Relaxed structures from a DFT study of these cases:
- the reaction Al(Me2amd)* + F* + H(Me2amd)(g) → Al(Me2amd)2* + HF(g) (Me2amd = N,N'-dimethylacetamidinate) at a top Al atom (originally bonded to 6 F) on α-AlF3(01-12) at its sixfold site
- the reaction Al(Me2amd)2* + F* → Al vacancy + AlF(Me2amd)2(g) (Me2amd = N,N'-dimethylacetamidinate) at a top Al atom (originally bonded to 6 F) on α-AlF3(01-12) at its sixfold site
- the reaction Al* + 3 F* → Al vacancy + AlF3(g) at a top Al atom (originally bonded to 6 F) on α-AlF3(01-12) at its sixfold site
- the reaction Al* + 3 F* + 2 H(Me2amd)(g) → Al vacancy + AlF(Me2amd)2(g) + 2 HF(g) (Me2amd = N,N'-dimethylacetamidinate) at a top Al atom (originally bonded to 6 F) on α-AlF3(01-12) at its sixfold site
- the vacancy left by removing a top Al atom (originally bonded to 6 F) and 3 F on α-AlF3(01-12) at its sixfold site
- the etch reaction AlF3(s) + 2 H(Me2amd)(g) → AlF(Me2amd)2(g) + 2 HF(g) (Me2amd = N,N'-dimethylacetamidinate) of bulk AlF3 (R-3c)
- a top Al atom (originally bonded to 6 F) carrying 1 Me2amd (the surface has 1 F fewer; Me2amd = N,N'-dimethylacetamidinate) on α-AlF3(01-12) at its sixfold site
- a top Al atom (originally bonded to 6 F) carrying 2 Me2amd (the surface has 2 F fewer; Me2amd = N,N'-dimethylacetamidinate) on α-AlF3(01-12) at its sixfold site

They can include metastable forms and reference structures, such as a clean host or a free molecule. Learned potentials proposed many of the starting structures, and made any amorphous part.

A slab (Al48C8F142H18N4), relaxed in r2SCAN+rVV10 with the first 56 atoms held:
220
Lattice="13.872 0 0 0.5614 13.8607 0 0 0 30" pbc="T T F"
F 6.68 0.451 6
F 13.616 0.451 6.001
F 3.353 3.916 6
F 10.285 3.914 6.001
F 6.958 7.379 6.001
F 13.898 7.383 6
F 3.633 10.847 6
F 10.57 10.849 6
F 1.965 0.369 7.363
F 8.901 0.369 7.363
F 3.991 1.794 7.396
F 10.927 1.794 7.397
F 5.574 3.834 7.363
F 12.509 3.834 7.362
F 0.663 5.26 7.395
F 7.6 5.259 7.396
F 2.246 7.3 7.363
F 9.181 7.299 7.362
F 4.272 8.725 7.396
F 11.207 8.725 7.395
F 5.854 10.765 7.363
F 12.791 10.765 7.363
F 0.944 12.19 7.396
F 7.88 12.19 7.396
Al 0.153 0.141 7.579
Al 7.089 0.141 7.579
Al 3.762 3.606 7.579
Al 10.697 3.606 7.58
Al 0.434 7.072 7.579
Al 7.37 7.071 7.579
Al 4.042 10.536 7.579
Al 10.978 10.537 7.579
Al 3.605 0.18 7.966
Al 10.541 0.18 7.967
Al 0.277 3.646 7.966
Al 7.214 3.645 7.967
Al 3.886 7.111 7.966
Al 10.822 7.111 7.965
Al 0.559 10.576 7.966
Al 7.494 10.576 7.966
F 6.93 1.913 8.076
F 13.866 1.913 8.076
F 2.002 3.298 8.083
F 8.938 3.297 8.086
F 3.603 5.378 8.076
F 10.539 5.378 8.075
F 5.611 6.763 8.085
F 12.546 6.763 8.082
F 7.211 8.843 8.075
F 14.147 8.843 8.077
F 2.283 10.227 8.084
F 9.219 10.228 8.083
F 3.883 12.308 8.076
F 10.819 12.308 8.077
F 5.891 13.693 8.084
F 12.827 13.693 8.084
F 4.149 3.341 9.415
F 11.08 3.337 9.42
F 0.813 6.814 9.413
F 7.745 6.803 9.414
F 4.411 10.269 9.423
F 11.366 10.264 9.409
F 1.086 13.761 9.454
F 8.017 13.759 9.469
F 3.307 0.613 9.616
F 10.276 0.573 9.639
F 6.895 4.052 9.615
F 13.82 4.06 9.606
F 3.559 7.545 9.611
F 10.494 7.52 9.61
F 7.165 10.988 9.612
F 14.112 10.995 9.615
F 2.13 4.083 10.819
F 9.34 10.976 10.841
F 5.471 0.602 10.944
F 12.414 0.613 10.932
F 9.064 4.063 10.869
F 4.268 5.497 10.874
F 11.203 5.472 10.89
F 5.723 7.542 10.869
F 12.658 7.537 10.865
F 7.875 8.937 10.875
F 0.947 8.953 10.886
F 2.397 10.99 10.899
F 4.554 12.415 10.872
F 11.525 12.399 10.932
F 0.67 2.022 10.976
F 7.607 2.012 10.957
Al 10.814 3.725 11.134
Al 3.875 3.752 11.124
Al 0.54 7.222 11.122
Al 7.476 7.205 11.124
Al 4.158 10.682 11.136
Al 11.089 10.659 11.113
Al 0.275 0.273 11.204
Al 7.232 0.266 11.242
Al 3.752 0.291 11.347
Al 7.345 3.746 11.344
Al 0.417 3.773 11.322
Al 4.01 7.223 11.342
Al 10.945 7.198 11.342
Al 7.628 10.667 11.343
Al 10.715 0.27 11.432
Al 0.677 10.678 11.352
F 10.434 2.04 11.623
F 3.481 2.059 11.607
F 5.584 3.438 11.614
F 12.54 3.433 11.612
F 7.079 5.516 11.58
F 14.011 5.538 11.567
F 2.254 6.896 11.611
F 9.191 6.877 11.609
F 3.761 8.984 11.616
F 10.695 8.954 11.588
F 5.868 10.345 11.613
F 12.801 10.325 11.606
F 7.388 12.407 11.62
F 14.309 12.424 11.613
F 2.559 13.814 11.619
F 9.532 13.784 11.636
F 10.745 11.064 12.831
F 3.555 4.238 12.857
F 10.505 4.155 12.88
F 7.159 7.647 12.866
F 14.088 7.681 12.865
F 3.846 11.158 12.873
F 6.978 0.628 12.98
F 13.851 0.62 12.988
F 0.887 3.663 13.013
F 4.099 0.009 13.062
F 7.73 3.576 13.057
F 11.325 6.913 13.067
F 4.388 6.964 13.068
F 0.996 10.416 13.098
F 8.009 10.356 13.062
F 11.184 0.091 13.159
F 9.078 0.743 14.295
F 12.648 4.205 14.302
F 4.258 2.192 14.39
F 2.368 7.648 14.4
F 9.31 7.557 14.421
F 4.514 9.102 14.432
F 11.463 9.057 14.367
F 5.983 11.038 14.445
F 1.037 12.55 14.439
F 8.157 12.46 14.421
F 2.18 0.656 14.472
Al 3.96 3.922 14.503
Al 10.935 3.866 14.523
F 5.691 4.207 14.47
F 7.857 5.62 14.49
F 0.957 5.68 14.491
Al 7.557 7.342 14.514
Al 0.628 7.402 14.513
Al 4.237 10.842 14.521
Al 11.11 10.792 14.482
F 12.836 11.067 14.58
Al 0.471 0.463 14.688
F 11.312 2.111 14.678
Al 7.388 0.375 14.782
F 0.187 2.212 14.77
Al 0.532 3.942 14.824
F 10.758 12.485 14.84
Al 3.938 0.42 14.878
F 7.055 2.146 14.949
Al 7.467 3.861 14.887
Al 11.074 7.321 14.892
Al 4.126 7.359 14.9
Al 0.781 10.818 14.93
Al 7.753 10.772 14.895
F 5.652 0.038 14.992
F 9.29 3.544 15.038
F 2.335 3.592 15.106
F 3.779 5.571 15.111
F 5.921 7.026 15.092
F 12.879 7.033 15.087
F 0.468 9.022 15.144
F 7.416 8.972 15.105
F 9.545 10.386 15.131
F 2.592 10.531 15.069
Al 10.612 0.407 15.163
F 10.778 5.511 15.157
F 4.109 12.473 15.159
F 14.035 4.183 16.442
N 0.054 0.411 16.497
F 3.754 0.851 16.489
F 7.284 4.174 16.526
F 3.83 7.755 16.494
F 10.81 7.753 16.483
F 7.488 11.042 16.524
N 12.369 13.361 16.522
F 0.587 11.117 16.568
N 7.76 0.307 16.685
N 9.857 1.294 16.723
H 1.538 1.882 16.758
H 11.771 2.132 16.979
H 10.445 12.527 16.958
H 6.709 12.9 17.096
C 13.527 13.599 17.123
C 8.66 1.099 17.272
H 11.817 11.439 17.271
C 11.471 12.481 17.308
C 1.015 1.14 17.351
C 10.777 2.192 17.421
H 10.444 3.238 17.378
C 7.185 13.765 17.537
H 5.879 0.696 17.639
H 1.777 0.484 17.77
H 0.496 1.676 18.147
H 11.44 12.779 18.354
H 10.89 1.938 18.478
H 8.696 2.81 18.547
C 13.772 13.145 18.535
H 7.533 13.46 18.525
C 8.344 1.781 18.574
H 13.486 12.103 18.643
H 7.279 1.801 18.766
H 0.949 13.227 18.79
H 13.192 13.737 19.247
H 8.837 1.28 19.413

A slab (Al48C8F142H18N4), relaxed in r2SCAN+rVV10 with the first 56 atoms held:
220
Lattice="13.872 0 0 0.5614 13.8607 0 0 0 30" pbc="T T F"
F 6.68 0.451 6
F 13.616 0.451 6.001
F 3.353 3.916 6
F 10.285 3.914 6.001
F 6.958 7.379 6.001
F 13.898 7.383 6
F 3.633 10.847 6
F 10.57 10.849 6
F 1.965 0.369 7.363
F 8.901 0.369 7.363
F 3.991 1.794 7.396
F 10.927 1.794 7.397
F 5.574 3.834 7.363
F 12.509 3.834 7.362
F 0.663 5.26 7.395
F 7.6 5.259 7.396
F 2.246 7.3 7.363
F 9.181 7.299 7.362
F 4.272 8.725 7.396
F 11.207 8.725 7.395
F 5.854 10.765 7.363
F 12.791 10.765 7.363
F 0.944 12.19 7.396
F 7.88 12.19 7.396
Al 0.153 0.141 7.579
Al 7.089 0.141 7.579
Al 3.762 3.606 7.579
Al 10.697 3.606 7.58
Al 0.434 7.072 7.579
Al 7.37 7.071 7.579
Al 4.042 10.536 7.579
Al 10.978 10.537 7.579
Al 3.605 0.18 7.966
Al 10.541 0.18 7.967
Al 0.277 3.646 7.966
Al 7.214 3.645 7.967
Al 3.886 7.111 7.966
Al 10.822 7.111 7.965
Al 0.559 10.576 7.966
Al 7.494 10.576 7.966
F 6.93 1.913 8.076
F 13.866 1.913 8.076
F 2.002 3.298 8.083
F 8.938 3.297 8.086
F 3.603 5.378 8.076
F 10.539 5.378 8.075
F 5.611 6.763 8.085
F 12.546 6.763 8.082
F 7.211 8.843 8.075
F 14.147 8.843 8.077
F 2.283 10.227 8.084
F 9.219 10.228 8.083
F 3.883 12.308 8.076
F 10.819 12.308 8.077
F 5.891 13.693 8.084
F 12.827 13.693 8.084
F 4.149 3.341 9.415
F 11.08 3.337 9.42
F 0.813 6.814 9.414
F 7.745 6.803 9.414
F 4.411 10.269 9.423
F 11.366 10.264 9.409
F 1.086 13.761 9.454
F 8.017 13.759 9.469
F 3.308 0.613 9.616
F 10.276 0.574 9.639
F 6.895 4.052 9.615
F 13.82 4.061 9.606
F 3.559 7.545 9.611
F 10.494 7.521 9.611
F 7.164 10.988 9.612
F 14.112 10.996 9.614
F 2.13 4.083 10.819
F 9.34 10.977 10.841
F 5.471 0.602 10.945
F 12.415 0.614 10.931
F 9.064 4.064 10.869
F 4.268 5.497 10.874
F 11.203 5.472 10.891
F 5.723 7.542 10.869
F 12.658 7.538 10.865
F 7.875 8.937 10.875
F 0.947 8.954 10.885
F 2.397 10.99 10.899
F 4.554 12.415 10.873
F 11.525 12.399 10.932
F 0.67 2.022 10.976
F 7.607 2.012 10.958
Al 10.814 3.726 11.134
Al 3.875 3.752 11.124
Al 0.54 7.223 11.122
Al 7.476 7.205 11.124
Al 4.158 10.682 11.135
Al 11.089 10.66 11.113
Al 0.275 0.273 11.203
Al 7.233 0.266 11.242
Al 3.752 0.291 11.346
Al 7.345 3.746 11.344
Al 0.417 3.774 11.322
Al 4.01 7.223 11.342
Al 10.945 7.198 11.341
Al 7.628 10.667 11.342
Al 10.716 0.27 11.431
Al 0.677 10.678 11.351
F 10.434 2.04 11.622
F 3.481 2.059 11.607
F 5.585 3.438 11.614
F 12.541 3.433 11.612
F 7.079 5.517 11.581
F 14.011 5.538 11.567
F 2.255 6.897 11.611
F 9.191 6.877 11.609
F 3.761 8.984 11.617
F 10.695 8.954 11.588
F 5.868 10.345 11.614
F 12.801 10.325 11.607
F 7.389 12.407 11.621
F 14.309 12.424 11.613
F 2.559 13.814 11.619
F 9.532 13.784 11.636
F 10.745 11.064 12.832
F 3.555 4.238 12.856
F 10.505 4.155 12.881
F 7.16 7.648 12.866
F 14.089 7.682 12.865
F 3.845 11.158 12.873
F 6.979 0.628 12.98
F 13.851 0.619 12.988
F 0.888 3.664 13.013
F 4.099 0.009 13.062
F 7.731 3.575 13.057
F 11.325 6.913 13.067
F 4.388 6.965 13.069
F 0.998 10.416 13.098
F 8.009 10.356 13.062
F 11.184 0.092 13.157
F 9.079 0.744 14.297
F 12.647 4.205 14.302
F 4.258 2.191 14.392
F 2.369 7.648 14.402
F 9.311 7.557 14.422
F 4.514 9.102 14.433
F 11.463 9.058 14.367
F 5.983 11.037 14.444
F 8.157 12.461 14.422
F 1.038 12.55 14.441
F 2.18 0.656 14.471
Al 3.96 3.921 14.503
Al 10.935 3.866 14.524
F 5.691 4.207 14.47
F 7.858 5.619 14.489
F 0.958 5.681 14.491
Al 7.559 7.342 14.514
Al 0.629 7.403 14.513
Al 4.238 10.841 14.521
Al 11.11 10.792 14.481
F 12.836 11.067 14.577
Al 0.471 0.463 14.688
F 11.312 2.111 14.682
Al 7.388 0.375 14.782
F 0.186 2.212 14.767
Al 0.532 3.943 14.823
F 10.759 12.486 14.839
Al 3.938 0.42 14.878
Al 7.467 3.861 14.887
Al 11.075 7.322 14.892
Al 4.128 7.358 14.9
Al 0.781 10.818 14.929
Al 7.753 10.772 14.894
F 5.652 0.039 14.992
F 7.056 2.146 14.951
F 9.291 3.544 15.04
F 2.335 3.593 15.106
F 3.78 5.57 15.111
F 5.922 7.025 15.091
F 12.879 7.034 15.087
F 0.468 9.022 15.143
F 7.417 8.972 15.106
F 9.545 10.387 15.132
F 2.592 10.531 15.07
Al 10.613 0.407 15.165
F 10.779 5.512 15.158
F 4.11 12.473 15.159
F 14.033 4.183 16.441
N 0.056 0.416 16.498
F 3.751 0.849 16.489
F 7.283 4.175 16.525
F 3.835 7.751 16.495
F 10.812 7.754 16.483
F 7.486 11.043 16.523
N 12.373 13.36 16.521
F 0.583 11.118 16.566
N 7.76 0.305 16.686
N 9.859 1.289 16.727
H 1.543 1.884 16.749
H 11.772 2.127 16.984
H 10.453 12.52 16.96
H 6.706 12.901 17.095
C 13.529 13.604 17.125
C 8.66 1.095 17.275
C 1.012 1.155 17.349
H 11.828 11.429 17.251
C 11.481 12.47 17.302
C 10.778 2.186 17.426
H 10.446 3.232 17.386
C 7.184 13.765 17.537
H 5.877 0.697 17.636
H 1.767 0.502 17.784
H 0.488 1.705 18.132
H 11.457 12.755 18.352
H 10.892 1.93 18.483
H 8.696 2.808 18.547
C 13.773 13.151 18.537
H 7.53 13.461 18.525
C 8.344 1.779 18.575
H 13.522 12.099 18.632
H 7.278 1.801 18.766
H 0.942 13.268 18.808
H 13.161 13.715 19.247
H 8.835 1.279 19.415

A slab (Al48C8F142H18N4), relaxed in r2SCAN+rVV10 with the first 56 atoms held:
220
Lattice="13.872 0 0 0.5614 13.8607 0 0 0 30" pbc="T T F"
F 6.68 0.451 6
F 13.616 0.451 6.001
F 3.353 3.916 6
F 10.285 3.914 6.001
F 6.958 7.379 6.001
F 13.898 7.383 6
F 3.633 10.847 6
F 10.57 10.849 6
F 1.965 0.369 7.363
F 8.901 0.369 7.363
F 3.991 1.794 7.396
F 10.927 1.794 7.397
F 5.574 3.834 7.363
F 12.509 3.834 7.362
F 0.663 5.26 7.395
F 7.6 5.259 7.396
F 2.246 7.3 7.363
F 9.181 7.299 7.362
F 4.272 8.725 7.396
F 11.207 8.725 7.395
F 5.854 10.765 7.363
F 12.791 10.765 7.363
F 0.944 12.19 7.396
F 7.88 12.19 7.396
Al 0.153 0.141 7.579
Al 7.089 0.141 7.579
Al 3.762 3.606 7.579
Al 10.697 3.606 7.58
Al 0.434 7.072 7.579
Al 7.37 7.071 7.579
Al 4.042 10.536 7.579
Al 10.978 10.537 7.579
Al 3.605 0.18 7.966
Al 10.541 0.18 7.967
Al 0.277 3.646 7.966
Al 7.214 3.645 7.967
Al 3.886 7.111 7.966
Al 10.822 7.111 7.965
Al 0.559 10.576 7.966
Al 7.494 10.576 7.966
F 6.93 1.913 8.076
F 13.866 1.913 8.076
F 2.002 3.298 8.083
F 8.938 3.297 8.086
F 3.603 5.378 8.076
F 10.539 5.378 8.075
F 5.611 6.763 8.085
F 12.546 6.763 8.082
F 7.211 8.843 8.075
F 14.147 8.843 8.077
F 2.283 10.227 8.084
F 9.219 10.228 8.083
F 3.883 12.308 8.076
F 10.819 12.308 8.077
F 5.891 13.693 8.084
F 12.827 13.693 8.084
F 4.145 3.345 9.428
F 11.074 3.359 9.435
F 0.813 6.815 9.42
F 7.742 6.809 9.42
F 11.347 10.216 9.41
F 4.414 10.261 9.424
F 1.104 13.761 9.456
F 7.981 13.767 9.465
F 10.26 0.63 9.601
F 3.314 0.662 9.59
F 6.903 4.046 9.622
F 13.84 4.063 9.614
F 3.565 7.536 9.618
F 10.499 7.502 9.623
F 7.17 10.991 9.617
F 14.126 10.995 9.62
F 11.509 12.359 10.718
F 4.58 12.416 10.829
F 12.442 0.623 10.888
F 2.139 4.08 10.863
F 9.065 4.06 10.904
F 4.26 5.489 10.921
F 5.719 7.541 10.878
F 12.657 7.527 10.878
F 7.866 8.947 10.89
F 0.946 8.956 10.894
F 2.414 10.996 10.904
F 9.333 10.975 10.884
F 5.484 0.62 10.982
F 0.701 2.027 10.955
F 7.593 2.014 10.996
F 11.189 5.464 10.964
Al 3.876 3.745 11.139
Al 0.538 7.221 11.129
Al 7.476 7.213 11.13
Al 4.162 10.683 11.131
Al 11.099 10.678 11.119
Al 0.283 0.283 11.23
Al 10.814 3.699 11.17
Al 10.714 0.224 11.321
Al 3.752 0.288 11.261
Al 7.247 0.263 11.26
Al 0.416 3.759 11.343
Al 7.349 3.753 11.358
Al 4.008 7.227 11.352
Al 10.945 7.207 11.363
Al 0.684 10.689 11.362
Al 7.626 10.678 11.354
F 9.508 13.747 11.523
F 3.498 2.038 11.626
F 10.441 2.01 11.609
F 5.583 3.441 11.624
F 12.546 3.423 11.621
F 7.078 5.524 11.587
F 14.029 5.53 11.588
F 2.257 6.906 11.622
F 9.186 6.897 11.628
F 3.765 8.991 11.635
F 10.706 8.972 11.613
F 5.863 10.349 11.621
F 12.811 10.344 11.623
F 7.351 12.417 11.639
F 14.327 12.431 11.631
F 2.601 13.786 11.572
F 3.551 4.148 12.91
F 10.499 4.088 12.941
F 7.15 7.666 12.874
F 14.088 7.686 12.872
F 10.781 11.141 12.865
F 3.879 11.209 12.889
F 11.627 13.64 12.888
F 0.17 0.663 13
F 4.687 13.849 12.99
F 7.107 0.599 13.065
F 0.863 3.611 13.05
F 7.711 3.588 13.079
F 4.391 6.949 13.079
F 11.324 6.958 13.099
F 1.073 10.415 13.096
F 7.976 10.394 13.088
F 12.64 4.235 14.292
F 2.382 7.626 14.402
F 9.305 7.572 14.443
F 4.533 9.104 14.384
F 11.487 9.114 14.42
F 5.651 4.103 14.453
F 7.808 5.639 14.49
F 0.942 5.678 14.478
Al 0.632 7.402 14.516
Al 7.556 7.364 14.518
Al 4.257 10.831 14.527
Al 11.174 10.87 14.518
F 5.987 11.066 14.512
F 12.917 11.084 14.491
F 1.163 12.539 14.483
F 8.148 12.489 14.521
F 9.307 0.614 14.625
Al 3.92 3.931 14.571
Al 10.918 3.92 14.612
Al 3.918 0.347 14.66
F 2.194 0.627 14.715
F 12.354 0.208 14.781
Al 0.236 0.42 14.829
F 4.166 2.136 14.75
Al 7.536 0.385 14.887
F 0.199 2.198 14.93
Al 0.478 3.938 14.854
Al 7.453 3.882 14.904
Al 4.134 7.374 14.898
Al 11.083 7.381 14.92
Al 0.81 10.832 14.927
Al 7.783 10.774 14.931
F 7.168 2.134 14.989
F 5.589 0.16 15.098
F 11.27 2.31 15.125
F 9.239 3.66 15.116
F 5.919 7.052 15.106
F 12.887 7.073 15.118
F 0.52 9.029 15.135
F 7.417 8.987 15.124
F 9.559 10.43 15.078
F 2.648 10.545 15.127
F 2.303 3.637 15.166
F 3.812 5.58 15.157
F 10.792 5.575 15.199
F 4.159 12.518 15.209
F 10.979 12.411 15.339
Al 10.835 0.372 15.713
F 7.137 4.202 16.525
F 14.008 4.258 16.467
F 3.845 7.812 16.483
F 10.795 7.805 16.51
F 7.512 11.023 16.566
F 0.571 11.1 16.567
N 0.24 0.315 16.742
N 7.716 0.316 16.817
H 1.798 1.697 16.874
N 9.815 1.3 17.083
H 6.698 12.849 17.131
N 12.484 13.464 17.201
H 2.258 0.069 17.433
C 1.446 0.812 17.405
C 8.564 1.121 17.483
H 11.669 2.201 17.488
C 13.767 13.563 17.526
H 5.762 0.651 17.645
C 7.105 13.742 17.59
H 10.289 3.271 17.742
H 10.613 12.67 17.734
C 10.643 2.24 17.846
H 11.966 11.608 18.097
C 11.643 12.653 18.086
H 1.251 1.132 18.428
H 7.385 13.467 18.608
C 8.102 1.843 18.72
H 8.433 2.879 18.682
H 7.023 1.846 18.811
C 14.224 12.983 18.839
H 10.664 1.998 18.912
H 1.431 12.892 18.885
H 13.808 11.986 18.958
H 11.641 13.021 19.116
H 8.526 1.392 19.622
H 13.882 13.59 19.682

A slab (Al48C8F142H18N4), relaxed in r2SCAN+rVV10 with the first 56 atoms held:
220
Lattice="13.872 0 0 0.5614 13.8607 0 0 0 30" pbc="T T F"
F 6.68 0.451 6
F 13.616 0.451 6.001
F 3.353 3.916 6
F 10.285 3.914 6.001
F 6.958 7.379 6.001
F 13.898 7.383 6
F 3.633 10.847 6
F 10.57 10.849 6
F 1.965 0.369 7.363
F 8.901 0.369 7.363
F 3.991 1.794 7.396
F 10.927 1.794 7.397
F 5.574 3.834 7.363
F 12.509 3.834 7.362
F 0.663 5.26 7.395
F 7.6 5.259 7.396
F 2.246 7.3 7.363
F 9.181 7.299 7.362
F 4.272 8.725 7.396
F 11.207 8.725 7.395
F 5.854 10.765 7.363
F 12.791 10.765 7.363
F 0.944 12.19 7.396
F 7.88 12.19 7.396
Al 0.153 0.141 7.579
Al 7.089 0.141 7.579
Al 3.762 3.606 7.579
Al 10.697 3.606 7.58
Al 0.434 7.072 7.579
Al 7.37 7.071 7.579
Al 4.042 10.536 7.579
Al 10.978 10.537 7.579
Al 3.605 0.18 7.966
Al 10.541 0.18 7.967
Al 0.277 3.646 7.966
Al 7.214 3.645 7.967
Al 3.886 7.111 7.966
Al 10.822 7.111 7.965
Al 0.559 10.576 7.966
Al 7.494 10.576 7.966
F 6.93 1.913 8.076
F 13.866 1.913 8.076
F 2.002 3.298 8.083
F 8.938 3.297 8.086
F 3.603 5.378 8.076
F 10.539 5.378 8.075
F 5.611 6.763 8.085
F 12.546 6.763 8.082
F 7.211 8.843 8.075
F 14.147 8.843 8.077
F 2.283 10.227 8.084
F 9.219 10.228 8.083
F 3.883 12.308 8.076
F 10.819 12.308 8.077
F 5.891 13.693 8.084
F 12.827 13.693 8.084
F 4.14 3.346 9.423
F 0.811 6.797 9.417
F 7.745 6.812 9.429
F 11.351 10.228 9.415
F 4.43 10.268 9.416
F 1.129 13.725 9.414
F 8.008 13.747 9.431
F 11.06 3.38 9.457
F 3.31 0.609 9.621
F 10.235 0.596 9.612
F 6.917 4.082 9.617
F 13.838 4.074 9.612
F 3.567 7.54 9.616
F 10.511 7.492 9.633
F 7.174 11.003 9.611
F 14.102 11.009 9.604
F 12.427 0.598 10.789
F 0.941 8.94 10.849
F 2.413 10.989 10.835
F 11.505 12.371 10.77
F 5.464 0.608 10.936
F 0.694 2.013 10.888
F 7.599 2.032 10.89
F 2.13 4.078 10.858
F 4.263 5.496 10.893
F 5.725 7.546 10.89
F 12.659 7.51 10.888
F 7.868 8.953 10.868
F 9.346 10.983 10.887
F 4.556 12.424 10.893
F 9.073 4.077 10.961
F 11.193 5.467 11.031
Al 0.266 0.274 11.124
Al 3.873 3.751 11.136
Al 0.542 7.204 11.121
Al 7.48 7.222 11.143
Al 4.16 10.682 11.119
Al 11.107 10.682 11.124
Al 7.237 0.284 11.167
Al 10.819 3.7 11.218
Al 0.419 3.742 11.339
Al 0.698 10.674 11.311
Al 7.629 10.687 11.34
Al 10.72 0.233 11.368
Al 3.746 0.295 11.363
Al 7.345 3.759 11.354
Al 4.015 7.222 11.35
Al 10.947 7.213 11.384
F 10.442 2.006 11.603
F 3.486 2.057 11.625
F 5.581 3.443 11.603
F 12.558 3.399 11.608
F 7.084 5.534 11.607
F 14.046 5.512 11.615
F 2.259 6.905 11.622
F 9.191 6.918 11.649
F 3.765 8.986 11.618
F 10.719 8.984 11.627
F 12.828 10.337 11.606
F 5.866 10.361 11.612
F 7.371 12.439 11.608
F 14.342 12.425 11.609
F 2.553 13.825 11.624
F 9.497 13.788 11.587
F 13.814 0.716 12.875
F 6.974 0.764 12.907
F 3.538 4.215 12.881
F 7.174 7.71 12.892
F 14.087 7.699 12.857
F 3.822 11.158 12.856
F 10.824 11.179 12.876
F 11.745 13.736 12.947
F 10.563 4.02 13.016
F 1.154 10.362 13.019
F 8.001 10.363 13.05
F 4.105 0.046 13.109
F 0.845 3.49 13.051
F 7.674 3.531 13.072
F 4.403 6.947 13.081
F 11.315 7.008 13.138
F 12.678 4.226 14.264
F 13.017 11.026 14.27
F 1.285 12.516 14.346
F 8.015 12.531 14.256
F 5.652 4.181 14.417
F 0.949 5.642 14.427
F 7.808 5.675 14.421
F 2.379 7.619 14.38
F 4.519 9.088 14.391
F 5.983 11.021 14.422
Al 0.349 0.423 14.513
F 2.093 0.644 14.502
F 4.214 2.176 14.521
Al 3.926 3.92 14.535
Al 0.648 7.362 14.482
Al 7.561 7.4 14.544
F 11.491 9.137 14.502
Al 4.258 10.822 14.482
Al 11.238 10.882 14.517
Al 7.32 0.437 14.589
F 9.323 7.604 14.571
Al 10.94 3.926 14.741
Al 0.85 10.812 14.792
Al 3.881 0.411 14.943
Al 0.476 3.882 14.861
Al 7.434 3.896 14.898
Al 4.132 7.356 14.902
Al 7.771 10.858 14.857
F 8.911 0.498 15.048
Al 11.102 7.381 14.967
F 9.574 10.617 15.024
F 5.659 0.11 15.148
F 0.177 2.086 15.051
F 7.037 2.144 15.071
F 2.299 3.598 15.12
F 9.201 3.647 15.056
F 5.925 7.098 15.145
F 12.921 7.074 15.131
F 0.525 9.031 15.11
F 7.459 9.05 15.15
F 2.623 10.479 15.086
F 4.117 12.445 15.131
F 3.792 5.576 15.155
F 10.805 5.611 15.237
F 13.387 13.779 15.413
F 11.457 12.128 15.698
F 11.398 2.71 15.774
F 0.184 4.271 16.466
F 7.134 4.326 16.49
F 3.768 7.823 16.473
F 7.528 11.282 16.46
F 3.551 0.706 16.561
F 10.948 7.833 16.584
N 0.483 11.359 16.643
H 2.333 12.406 16.802
Al 12.763 12.845 16.906
H 9.35 1.428 17.36
C 1.745 11.695 17.379
C 13.576 10.526 17.49
H 9.539 13.574 17.501
H 1.312 0.577 17.571
H 13.257 8.442 17.611
H 1.111 8.901 17.612
H 2.359 10.808 17.551
N 10.982 0.153 17.76
N 12.491 11.118 17.834
C 9.591 0.514 17.909
H 0.427 2.049 17.931
N 13.154 0.266 18.029
C 13.991 9.177 17.96
C 0.526 0.994 18.201
H 12.209 2.963 18.193
H 11.172 9.523 18.229
C 11.984 0.874 18.252
H 1.5 12.155 18.337
C 11.456 10.494 18.641
H 10.587 11.149 18.651
C 11.853 2.206 18.897
H 9.321 0.646 18.962
H 10.819 2.431 19.147
H 13.97 9.142 19.051
H 0.897 0.939 19.232
H 11.804 10.357 19.668
H 12.473 2.266 19.792
